Simulation summary

Formula & Space group & Case & Theory & Remark & ⁹¹Zr isotropic hyperfine coupling constant [MHz] \\
\hline
monoclinic ZrO2 & P21/c & vacancy of O next to a vacancy of Zr, charge -3, spin 1/2, on the O site with 3 Zr at a mean 2.09 Å, about C1 symmetry, nucleus: Zr with 6 O at 2.04 to 2.26 Å, with the most spin & PBEsol on HSE06 geometries & hardly checked against measurements for such a metal; much of the isotropic part may be the PAW potential's error; the isotropic part is numerically unsure by about 3 MHz; the orbital term is left out, and may be large; the isotropic part lacks core polarization & -99.0 \\